Simulation summary

According to DFT-r2SCAN, Al3 O7 Ta1 (C2221) has a calculated VBM–CBM gap of 3.38 eV.

According to DFT-HSE06, Al1 As2 Ga2 P1 (P3m1) has a calculated VBM–CBM gap of 1.95 eV.

According to mTASK, Ag1 Al2 Li1 Se4 (I-42m) has a calculated VBM–CBM gap of 3.64 eV.

At the rSCAN level, In3Ga3Sb5As (P3m1) shows a calculated VBM–CBM gap of 0.00 eV.

According to LMBJ, Al1 As1 Ga2 In1 P3 (Cm) has a calculated VBM–CBM gap of 2.09 eV.

According to DFT-PBEsol, Au1 Ba2 O4 Tl1 (P4/mmm) (in the Ba2AuInO4 lattice) has a calculated VBM–CBM gap of 0.00 eV.

At the r2SCAN+rVV10 level, Br2 Se2 Ti1 (C2/m) shows a calculated VBM–CBM gap of 1.00 eV.

At the HSE03 level, P1 Sc4 Se3 (Pm-3m) (under biaxial strain of +2% in the (111) plane) shows a calculated VBM–CBM gap of 0.00 eV.

At the GW (G₀W₀@HSE06) level, Mg2 O6 Sr1 Te1 (R-3) (5 GPa) shows a calculated VBM–CBM gap of 6.60 eV.

According to HSEsol, In1 P1 Pt5 (P4/mmm) has a calculated VBM–CBM gap of 0.00 eV.

At the DD-r2SCANH level, Lu5YO9 (P3m1) (on the lattice of La5YO9) shows a calculated VBM–CBM gap of 5.29 eV.

According to mBEEF, Pt4InGa3Ge4 (P-43m) has a calculated VBM–CBM gap of 0.00 eV.

At the r2SCAN+D3(BJ) level, S4 Se6 Sn4 Ti1 (P3m1) (1 GPa) shows a calculated VBM–CBM gap of 0.49 eV.

According to vdW-DF-C09, ScNi3Al4 (Im-3m) has a calculated VBM–CBM gap of 0.00 eV.

According to DFT-HSE06, Cd2 Cs4 Si1 Sn1 (Amm2) has a calculated VBM–CBM gap of 0.62 eV.

At the HSE06+D3 level, Ga1 I1 Se1 (P21/m) shows a calculated VBM–CBM gap of 1.75 eV.